DFT results

cubic Sc2O3, interstitial Pt by HSE06 (remark: a further charge may be stable; a lower state may be missing; this method missed its lab check) → highest stable charge 4 e
beta-Ga2O3 in C2/m, Ta on Ga's site, charge +1, spin 1/2, on the Ga site with 6 O at a mean 2.00 Å, about Cs symmetry, nucleus: Ta with 6 O at 1.97 to 2.14 Å, part of the defect and with the most spin by r²SCAN on HSE06 geometries (remark: sensitive to the k-mesh) → net spin on the atom (in its Voronoi cell) 0.672 electrons